| formula | symmetry | method | ΔHf [eV/atom] |
|---|---|---|---|
| Co7Ge | Fm-3m | HSE06 | -0.19 |